[LDA] Ge3Si3P4As2 (Cm): CBM effective mass = 0.30 m₀
[PBE] SnSi11 (C2) (remark: doubtful): CBM effective mass = 0.37 m₀
[r2SCAN] scandium niobate (ScNbO4) (C2/c): CBM effective mass = 1.55 m₀
[PBEsol] Ge3Sn2SiN8 (C2): CBM effective mass = 0.19 m₀
[r2SCAN+rVV10] indium oxybromide (InOBr) (Pmmn): CBM effective mass = 0.28 m₀
[PBE+D3(BJ)] BiSb3S3Te3 (Cm): CBM effective mass = 0.23 m₀
[LDA] Zn3F2Br4 (I4/mmm): CBM effective mass = 0.26 m₀
[PBE+D3(BJ)] ordered SnS1.5Se0.5 (Cm), freestanding sheet, 4 layers (remark: doubtful: the cell may not be fully relaxed): CBM effective mass = 0.39 m₀
[PBEsol+D3] AlInO3 (R3c): CBM effective mass = 0.29 m₀
[LDA+SOC] CsGeI3 (R3m): CBM effective mass = 0.24 m₀
[PBE] ordered Zn0.5Hg0.5S (Cm): CBM effective mass = 0.08 m₀
[LDA] BST50 (BaSrTi2O6) (Fm-3m): CBM effective mass = 0.54 m₀
[LDA+SOC] ordered BiBr0.5I2.5 (Cm): CBM effective mass = 0.30 m₀
[rVV10] Ge4SSe3 (Pm) (remark: doubtful): CBM effective mass = 0.30 m₀
[PBEsol] Mg4Zn3O7 (C2/m): CBM effective mass = 0.28 m₀
[PBE+D3(BJ)] Hf3Se5S (P31m): CBM effective mass = 0.43 m₀